{"formula": "rhombohedral Cs2TlScI6", "sg": "#148", "xc": "r2SCAN+rVV10", "mean Bader basin volume V_Bader of Cs [Å3]": 43.5, "mean Bader basin volume V_Bader of Tl [Å3]": 31.7, "mean Bader basin volume V_Bader of Sc [Å3]": 11.4, "mean Bader basin volume V_Bader of I [Å3]": 53.5}